Simulation summary

| crystal | space group | system | functional | result |
|---|---|---|---|---|
| HfN | Fm-3m | Sn on N's site | r2SCAN | net Bader charge of tin -1.51 e; Sn magnetic moment 0 μ_B; relaxation volume 23.3 Å3; nearest Sn–Hf separation 2.52 angstrom; nearest Sn–N separation 3.26 angstrom |
| cubic RuTi | Pm-3m, #221 | point defect Sn_Ru | r2SCAN | net Bader charge of tin -0.73 e; Sn magnetic moment 0 μ_B; relaxation volume 7.6 Å3; nearest Sn–Ti separation 2.76 angstrom; nearest Sn–Ru separation 3.05 angstrom |
| CuAu-I ordered InGaAs2 | P-4m2, #115 | Zn_Ga-Sn_In complex, In and Ga in alternate (001) planes (the real alloy is mostly random), charge 0, atom: Sn with 4 As at 2.60 to 2.63 Å, part of the defect | r2SCAN | ground-state q_Bader(Sn) 0.80 e |
| wurtzite GaN | P63mc | Ca on Ga's site next to Sn on Ga's site, charge 0, atom: Sn with 4 N at 2.00 to 2.06 Å, part of the defect | r2SCAN | ground-state q_Bader(Sn) 1.99 e |